Computed values

crystal	symmetry	system	theory	remark	result
orthorhombic InBiSb2Te6	#44	+3.6% shear strain between [001] and [010]	r2SCAN	-	nearest-neighbor distance averaged over all atoms 3.090 Å; shortest In nearest-neighbour distance 3.161 Å; largest In–ligand distance in the first coordination shell 3.215 Å
cubic iron monoaluminide (FeAl)	#221	+1.5% shear strain between [001] and [110]	PBEsol	-	nearest-neighbor distance averaged over all atoms 2.447 Å; shortest Al nearest-neighbour distance 2.447 Å; largest Al–ligand distance in the first coordination shell 2.482 Å
tetragonal PbAu2Sb	#123	on the lattice of Au2SnSb	r2SCAN	-	nearest-neighbor distance averaged over all atoms 2.848 Å; average of the 6 shortest interatomic distances from the Pb site 2.849 Å
HfGe2	Cmcm	+3% uniaxial strain along [100], other dimensions held	r2SCAN	-	nearest-neighbor distance averaged over all atoms 2.695 Å; shortest Hf nearest-neighbour distance 2.789 Å; largest Hf–ligand distance in the first coordination shell 3.165 Å
rhombohedral Sn3In3Au4Sb2	#160	+1% biaxial strain in the (0001) plane, other dimensions held	r2SCAN	-	nearest-neighbor distance averaged over all atoms 2.884 Å; shortest In nearest-neighbour distance 2.833 Å; largest In–ligand distance in the first coordination shell 3.447 Å
BaZn2Si	P63/mmc	on the lattice of BaLi2Si	r2SCAN	-	nearest-neighbor distance averaged over all atoms 2.871 Å; average of the 7 shortest interatomic distances from the Zn site 2.921 Å
tetragonal Ga2S2Te	#109	+0.5% uniaxial strain along [100]	HSE06	doubtful: the cell may not be fully relaxed	nearest-neighbor distance averaged over all atoms 2.350 Å; shortest Ga nearest-neighbour distance 2.298 Å; largest Ga–ligand distance in the first coordination shell 2.563 Å; ⟨ε⊥⟩ -0.027 %
rhombohedral AuPd2Ba4	#166	on the lattice of Ca4Pd2Au	r2SCAN	-	nearest-neighbor distance averaged over all atoms 3.024 Å; Ba-site bond distance averaged over the first neighbor shell 3.101 Å
tetragonal Zn3FeLu4	#123	on the lattice of Sc4FeZn3	PBEsol	-	nearest-neighbor distance averaged over all atoms 2.790 Å; Lu-site bond distance averaged over the first neighbor shell 2.942 Å
Pb4Sn2Se5Te	P3m1	+1.2% shear strain between [1-100] and [11-20]	PBEsol	-	nearest-neighbor distance averaged over all atoms 3.014 Å; shortest Sn nearest-neighbour distance 2.965 Å; largest Sn–ligand distance in the first coordination shell 3.028 Å
monoclinic zirconium disulphide (ZrS2)	#11	on the lattice of CmS2	PBEsol	-	nearest-neighbor distance averaged over all atoms 2.727 Å; average of the 9 shortest interatomic distances from the Zr site 2.829 Å
cubic TiZrSrBaO6	#216	+4.5% uniaxial strain along [001], other dimensions held	r2SCAN	-	nearest-neighbor distance averaged over all atoms 2.185 Å; shortest Sr nearest-neighbour distance 2.875 Å; largest Sr–ligand distance in the first coordination shell 2.940 Å
hexagonal ZnHgS2	#186	on the lattice of HgZnSe2	PBEsol	-	nearest-neighbor distance averaged over all atoms 2.485 Å; average of the 4 shortest interatomic distances from the S site 2.554 Å
orthorhombic In2Cu5	#66	on the lattice of Ag5In2	r2SCAN	doubtful: a control may not isolate what it is meant to, or may not be quite as described	nearest-neighbor distance averaged over all atoms 2.626 Å; Cu-site bond distance averaged over the first neighbor shell 2.880 Å
Au2CuSn4	R-3m	on the lattice of Au2AgSn4	r2SCAN	-	nearest-neighbor distance averaged over all atoms 2.762 Å; average of the 8 shortest interatomic distances from the Cu site 2.811 Å
monoclinic Ni5PtCoPd3	#6	+3% biaxial strain in the (001) plane, other dimensions held	PBEsol	-	nearest-neighbor distance averaged over all atoms 2.549 Å; shortest Ni nearest-neighbour distance 2.495 Å; largest Ni–ligand distance in the first coordination shell 2.812 Å
rhombohedral ScCaSeS	#160	on the lattice of CaYSeS	r2SCAN	-	nearest-neighbor distance averaged over all atoms 2.795 Å; average of the 6 shortest interatomic distances from the Sc site 2.782 Å
L12 Ni3Ge	Pm-3m	on the lattice of Mn3Ge	PBEsol	-	nearest-neighbor distance averaged over all atoms 2.541 Å; average of the 12 shortest interatomic distances from the Ni site 2.541 Å
trigonal RaP2O6	#162	on the lattice of RaAs2O6	HSE06	-	nearest-neighbor distance averaged over all atoms 1.900 Å; average of the 6 shortest interatomic distances from the P site 1.783 Å
monoclinic strontium molybdate(VI) (SrMoO4)	#15	on the lattice of HgMoO4	r2SCAN	-	nearest-neighbor distance averaged over all atoms 1.877 Å; average of the 2 shortest interatomic distances from the Sr site 2.357 Å
trigonal Cd6Hg2S7Se	#156	on the lattice of Pb2Cd6S7Se	r2SCAN	-	nearest-neighbor distance averaged over all atoms 2.622 Å; average of the 4 shortest interatomic distances from the Hg site 2.653 Å
orthorhombic Ni4TiHf2Ge4	#71	+1.6% uniaxial strain along [010], other dimensions held	r2SCAN	-	nearest-neighbor distance averaged over all atoms 2.466 Å; shortest Ge nearest-neighbour distance 2.357 Å; largest Ge–ligand distance in the first coordination shell 2.842 Å
InCuAl2O4	P-6m2	on the lattice of InCuGa2O4	r2SCAN	-	nearest-neighbor distance averaged over all atoms 1.987 Å; average of the 6 shortest interatomic distances from the Al site 1.970 Å
monoclinic V2Nb3Te4	#8	on the lattice of Ta2Nb3Te4	PBEsol	-	nearest-neighbor distance averaged over all atoms 2.746 Å; average of the 7 shortest interatomic distances from the V site 2.782 Å